{"formula": "NaScAs2O7", "sg": "C2", "xc": "r2SCAN", "hole mass (along b) [m_e]": 3.2, "hole mass (at 10° from [10−1]) [m_e]": 4.5, "hole mass (at 21° from the normal to the ab plane) [m_e]": 6.2}